Computed values

| formula | space group | theory | remark | maximum zone-center phonon frequency (no LO-TO splitting) [1/cm] |
|---|---|---|---|---|
| BPSe4 | I-4 | r2SCAN meta-GGA | without LO-TO splitting | 593 |